First-principles data

* gold–lead neutral-atom pair in isolation, CM-frame energies, classical scattering off the repulsive wall of the lowest electronic state found: scalar-relativistic MP2 (remark: not checked against measurements) momentum-transfer cross section (at 100 eV) 6.20 Å², momentum-transfer cross section (at 300 eV) 4.16 Å²